Calculated properties

When a Cd-on-Ga substitution neighboring an interstitial H atom in cubic GaP (-1 charge state, S = 1/2, near-C3v symmetry) is calculated with r2SCAN on HSE06 geometries (remark: this charge is never the stable one), the net spin on all the Cd atoms is 0.16 electrons, the net spin on all the Ga atoms is 0.27 electrons, the net spin on all the H atoms is 0.17 electrons and the net spin on all the P atoms is 0.40 electrons.

When Cd on Ga's site next to Ge on Ga's site in wurtzite GaN [P63mc] (charge +1, spin 1/2, about C1 symmetry) is calculated with PBEsol on HSE06 geometries, the net spin on all the Cd atoms is 0.04 electrons, the net spin on all the Ga atoms is 0.00 electrons, the net spin on all the Ge atoms is 0.00 electrons and the net spin on all the N atoms is 0.96 electrons.